clean Cu(100), C atom (bonded to H and 2 C, and to Cu of the surface) of intact adsorbed acetylacetone (enol), coverage 0.99 per nm² by r2SCAN+rVV10 => d_C-H 1.08 Å, shortest C-C bond distance 1.41 Å, largest bonded C–C distance 1.45 Å, C–Cu(surf) bond length 2.23 Å, height along the surface normal, measured from the adsorbate-free slab's topmost heavy atom 2.2 Å
OCH₃-terminated α-cristobalite SiO₂(101) (4.9 OCH₃/nm²), surface C atom (bonded to 3 H, and to Cl of the adsorbate; 0.5 Å above the adsorbate-free surface's top heavy atom) beside reacted AlCl3 (split into AlCl2 (on O) and CH3Cl (with CH3 from the slab, with no bond to the surface)), coverage 0.61 per nm² by r2SCAN+rVV10 (remark: other products may be lower) => d_C-H 1.09 Å, C(surface)-Cl(adsorbate) bond distance 1.79 Å